Calculated properties

cubic purple plague (AuAl2) (space group #225), fluorite structure, uniaxial tension along [100], all other stress components relaxed | r2SCAN | transverse strain ε_[010] under an applied tensile strain of 15% -5.2 %
cubic titanium nitride (TiN) (space group #225), tensile axis ∥ [111], all other σ_ij = 0 | r2SCAN | transverse strain ε_⊥ orthogonal to [1-10] and the load under an applied tensile strain of 1% -0.2 % | transverse strain ε_⊥ orthogonal to [1-10] and the load under an applied tensile strain of 2.5% -0.6 % | transverse strain ε_⊥ orthogonal to [1-10] and the load under an applied tensile strain of 5% -1.1 % | transverse strain ε_⊥ orthogonal to [1-10] and the load under an applied tensile strain of 7.5% -1.6 % | transverse strain ε_⊥ orthogonal to [1-10] and the load under an applied tensile strain of 10% -2.0 % | transverse strain ε_⊥ orthogonal to [1-10] and the load under an applied tensile strain of 12.5% -2.4 %
hexagonal aluminum nitride (AlN) (space group #186), wurtzite phase, under uniaxial compressive stress in the [2-1-10] direction | r2SCAN (remark: past the first instability in r2SCAN) | transverse strain ε_[0001] under an applied compressive strain of 28% 3.1 % | transverse strain ε_[0001] under an applied compressive strain of 29% 4.0 % | transverse strain ε_[0001] under an applied compressive strain of 29.5% 5.2 % | transverse strain ε_[0001] under an applied compressive strain of 30% 6.7 %
Ge (space group Fd-3m), ordered alloy with Ti on 1 of 16 Ge sites, neutral Ge15Ti cell of symmetry F-43m, in tension along [111], other stresses relaxed | r2SCAN | transverse strain ε_[1-10] under an applied tensile strain of 1% -0.2 % | transverse strain ε_[1-10] under an applied tensile strain of 2.5% -0.5 % | transverse strain ε_[1-10] under an applied tensile strain of 5% -1.0 % | transverse strain ε_[1-10] under an applied tensile strain of 7.5% -1.5 % | transverse strain ε_[1-10] under an applied tensile strain of 10% -1.8 % | transverse strain ε_[1-10] under an applied tensile strain of 12.5% -2.2 %
cubic aluminum (Al) (space group #225), tensile axis ∥ [100], all other σ_ij = 0 | r2SCAN | transverse strain ε_[010] under an applied tensile strain of 1% -0.3 % | transverse strain ε_[010] under an applied tensile strain of 2.5% -0.7 % | transverse strain ε_[010] under an applied tensile strain of 5% -1.4 % | transverse strain ε_[010] under an applied tensile strain of 7.5% -1.9 % | transverse strain ε_[010] under an applied tensile strain of 10% -2.3 % | transverse strain ε_[010] under an applied tensile strain of 12.5% -2.7 %
GaN (space group P63mc), ordered alloy with Sc on 1 of 4 Ga sites, wurtzite structure, neutral Ga3ScN4 cell of symmetry P3m1, Sc fills whole (0001) planes, in tension along [0001], other stresses relaxed | r2SCAN | transverse strain ε_⊥ orthogonal to [2-1-10] and the load under an applied tensile strain of 1% -0.2 % | transverse strain ε_⊥ orthogonal to [2-1-10] and the load under an applied tensile strain of 2.5% -0.6 % | transverse strain ε_⊥ orthogonal to [2-1-10] and the load under an applied tensile strain of 5% -1.0 % | transverse strain ε_⊥ orthogonal to [2-1-10] and the load under an applied tensile strain of 7.5% -1.4 % | transverse strain ε_⊥ orthogonal to [2-1-10] and the load under an applied tensile strain of 10% -1.7 % | transverse strain ε_⊥ orthogonal to [2-1-10] and the load under an applied tensile strain of 12.5% -1.9 %
hexagonal tantalum nitride (TaN) (space group #187), WC-type, [0001] tension under a constant hydrostatic tensile stress of 2 GPa, other stress components relaxed, stress and strain relative to the hydrostatic state | r2SCAN | transverse strain ε_⊥ orthogonal to [2-1-10] and the load under an applied tensile strain of 1% -0.2 % | transverse strain ε_⊥ orthogonal to [2-1-10] and the load under an applied tensile strain of 2.5% -0.4 % | transverse strain ε_⊥ orthogonal to [2-1-10] and the load under an applied tensile strain of 5% -0.7 % | transverse strain ε_⊥ orthogonal to [2-1-10] and the load under an applied tensile strain of 7.5% -1.0 % | transverse strain ε_⊥ orthogonal to [2-1-10] and the load under an applied tensile strain of 10% -1.2 % | transverse strain ε_⊥ orthogonal to [2-1-10] and the load under an applied tensile strain of 12.5% -1.4 %
silicon (Si) (space group #227), ordered alloy with O on 1 of 16 Si sites, Si15O, Imm2, net charge 0, tensile axis [111], other σ_ij = 0 | r2SCAN (remark: the cell distorts with no load, and only one orientation of that was followed) | transverse strain ε_⊥ orthogonal to [01-1] and the load under an applied tensile strain of 15% -1.6 % | transverse strain ε_⊥ orthogonal to [01-1] and the load under an applied tensile strain of 17.5% -1.7 % | transverse strain ε_⊥ orthogonal to [01-1] and the load under an applied tensile strain of 20% -1.6 % | transverse strain ε_⊥ orthogonal to [01-1] and the load under an applied tensile strain of 22.5% -1.4 %
hexagonal ruthenium (Ru) (space group #194), compressed along the [0001] axis, cell otherwise free to relax | r2SCAN | transverse strain ε_[2-1-10] under an applied compressive strain of 12% 5.3 % | transverse strain ε_[2-1-10] under an applied compressive strain of 14% 7.0 % | transverse strain ε_[2-1-10] under an applied compressive strain of 16% 9.1 % | transverse strain ε_[2-1-10] under an applied compressive strain of 18% 12.3 %